Calculated properties

compound; case; method; remark; result
bare Mo(110); ordered monolayer of the alkyne C10H18 (R-C≡CH → RCC* + ½ H2, R = octyl), 4.09 molecules per nm², 2 per cell; rev-vdW-DF2; -; "number of gauche bonds in the tails 0 per cell; mean number of bonds to the surface 6 per molecule; mean bond length from the molecule's C to the surface's Mo 2.22 Å"
clean Ag(111); ordered monolayer of the carboxylic acid C13H26O2 (R-COOH → RCOO* + ½ H2, R = dodecyl), areal density 4.63 nm⁻², 1-molecule supercell; rev-vdW-DF2; -; "number of gauche bonds in the tails 0 per cell; mean number of bonds to the surface 3 per molecule; mean bond length from the molecule's O to the surface's Ag 2.34 Å"
bare Cu(111); ordered monolayer of the thiol C4H10S (R-SH → RS* + ½ H2, R = butyl), 5.21 molecules per nm², 2 per cell; rev-vdW-DF2; without the metal adatoms that real thiolates bind; "number of gauche bonds in the tails 0 per cell; mean number of bonds to the surface 3 per molecule; mean bond length from the molecule's S to the surface's Cu 2.41 Å"
clean TiO2 anatase (101); ordered monolayer of the amine C4H11N (R-NH2 → RNH2*, R = butyl), areal density 2.58 nm⁻², 1-molecule supercell; rev-vdW-DF2; -; "number of gauche bonds in the tails 0 per cell; mean number of bonds to the surface 1 per molecule; bond length from the molecule's N to the surface's Ti 2.29 Å"
bare W(110); ordered monolayer of the phosphonic acid C18H39O3P (R-PO(OH)2 → RPO3* + H2, R = octadecyl), 4.72 molecules per nm², 1 per cell; rev-vdW-DF2; -; "number of gauche bonds in the tails 0 per cell; mean number of bonds to the surface 3 per molecule; mean bond length from the molecule's O to the surface's W 2.05 Å"
clean (111) facet of Cu2O; ordered monolayer of the amine C10H6F17N (R-NH2 → RNH2*, R = 1H,1H,2H,2H-perfluorodecyl), areal density 1.61 nm⁻², 1-molecule supercell; rev-vdW-DF2; "a non-stoichiometric surface may be more stable; includes a rearrangement of the surface; the reference surface relaxed to a lower form"; "number of gauche bonds in the tails 0 per cell; mean number of bonds to the surface 1 per molecule; bond length from the molecule's N to the surface's Cu 1.93 Å"
bare monoclinic ZrO2(-111); ordered monolayer of the thiol C4H10S (R-SH → RS* + H*, R = butyl, H* on a surface anion), 4.51 molecules per nm², 2 per cell; rev-vdW-DF2; protons moved, so the layer isn't quite the equation's product; "number of gauche bonds in the tails 0 per cell; mean number of bonds to the surface 1 per molecule; mean bond length from the molecule's S to the surface's Zr 2.72 Å"
clean Co(0001); ordered monolayer of the phosphonic acid C4H11O3P (R-PO(OH)2 → RPO3* + H2, R = butyl), areal density 3.17 nm⁻², 1-molecule supercell; rev-vdW-DF2; -; "number of gauche bonds in the tails 0 per cell; mean number of bonds to the surface 6 per molecule; mean bond length from the molecule's O to the surface's Co 2.14 Å"
Al2O3(0001) (α phase, clean surface); ordered monolayer of the phosphonic acid C4H11O3P (R-PO(OH)2 → RPO3H* + H*, R = butyl, H* on a surface anion), areal density 2.56 nm⁻², 1-molecule supercell; rev-vdW-DF2; "protons moved, so the layer isn't quite the equation's product; includes a rearrangement of the surface"; "number of gauche bonds in the tails 0 per cell; mean number of bonds to the surface 3 per molecule; mean bond length from the molecule's O to the surface's Al 1.82 Å"
α-quartz SiO2(0001) with 9.7 geminal silanols per nm²; ordered monolayer of the silanetriol C6H7F9O3Si (O-H* + R-Si(OH)3 → O-Si(OH)2R* + H2O, R = 1H,1H,2H,2H-perfluorohexyl), 3.25 molecules per nm², 2 per cell; rev-vdW-DF2; the silanes aren't cross-linked; "number of gauche bonds in the tails 0 per cell; mean number of bonds to the surface 1 per molecule; mean bond length from the molecule's Si to the surface's O 1.66 Å"
bare monoclinic HfO2(-111); ordered monolayer of the sulfonic acid C18H38O3S (R-SO3H → RSO3* + H*, R = octadecyl, H* on a surface anion), 4.58 molecules per nm², 2 per cell; rev-vdW-DF2; -; "number of gauche bonds in the tails 0 per cell; mean number of bonds to the surface 1.5 per molecule; mean bond length from the molecule's O to the surface's Hf 2.18 Å"
clean Ru(0001); ordered monolayer of the alcohol C4H10O (R-OH → RO* + ½ H2, R = butyl), areal density 5.29 nm⁻², 1-molecule supercell; rev-vdW-DF2; -; "number of gauche bonds in the tails 0 per cell; mean number of bonds to the surface 3 per molecule; mean bond length from the molecule's O to the surface's Ru 2.18 Å"
WO3(001) (monoclinic, clean surface); ordered monolayer of the alcohol C8H18O (R-OH → RO* + H*, R = octyl, H* on a surface anion), areal density 1.84 nm⁻², 1-molecule supercell; rev-vdW-DF2; protons moved, so the layer isn't quite the equation's product; "number of gauche bonds in the tails 0 per cell; mean number of bonds to the surface 1 per molecule; bond length from the molecule's O to the surface's W 2.25 Å"
clean (100) facet of TiN; ordered monolayer of the phosphonic acid C4H11O3P (R-PO(OH)2 → RPO3H* + ½ H2, R = butyl), areal density 3.74 nm⁻², 1-molecule supercell; rev-vdW-DF2; -; "number of gauche bonds in the tails 0 per cell; mean number of bonds to the surface 2 per molecule; mean bond length from the molecule's O to the surface's Ti 2.08 Å"